compound	symmetry	method	remark	formation energy from the elements [eV atom⁻¹]
TiAuNiAl	No. 216	HSE06	doubtful: it includes the strain energy of another functional's geometry	-0.5
Mg2Ni4As3P	No. 38	PBEsol	-	-0.4
Hf2PtNiGe2	No. 115	r2SCAN	-	-0.9
Cu4Zr2Se3S3	No. 8	HSE06	-	-1.0